Formula; Space group; System; Theory; Remark; Substitution energy E_sub [eV]
BiLaTe; P4/nmm; Te-site I (I_Te), 1/8 substitution; DFT-LDA; doubtful; -0.85
ilmenite-type ZnTiO3; R-3; Ge substituting for Ti, 1 in 8; r2SCAN+D3(BJ)-ATM; -; 4.76
AlCNb2 MAX phase; -; Al-site Pb (Pb_Al), 1/8 substitution; BEEF-vdW; doubtful: it includes the strain energy of another functional's geometry; 1.46
InScTe3; Cc; Te-site Bi (Bi_Te) (next to 1 In and 2 Sc), 1/18 substitution; DFT-LDA; doubtful: it includes the strain energy of another functional's geometry; 1.55
ScSe (scandium monoselenide); P63/mmc; Se-site I (I_Se) (site 1 of 2), 1/16 substitution; HSE06 hybrid DFT; -; 2.98
cubic perovskite BaNbO3; -; Nb-site Zn (Zn_Nb), 1/8 substitution; PET-OMat-S (machine-learned potential); -; 1.63
TiNi2ZnAl4; I4/mmm; Ta substituting for Ti, 1 in 4; vdW-DF3-opt1; doubtful: it includes the strain energy of another functional's geometry; 0.37
IrO2; P42/mnm; Nb substituting for Ir, 1 in 8; r2SCAN meta-GGA; doubtful; -5.74
1T-hafnium ditelluride; P-3m1; Te-site Sb (Sb_Te), 1/18 substitution; HSE06+D3(BJ); -; 1.45
Zr6InAl; Pm-3; Ge substituting for Al, 1 in 4; SevenNet-l3i5 (machine-learned potential); -; -0.66
AlBrS; C2/m; Al-site Mg (Mg_Al), 1/12 substitution; r2SCAN meta-GGA; doubtful: it includes the strain energy of another functional's geometry; 1.08
In6GaTe4Se3; Cm; P substituting for Se (site 3 of 3), 1 in 9; MS0; doubtful: it includes the strain energy of another functional's geometry; 0.82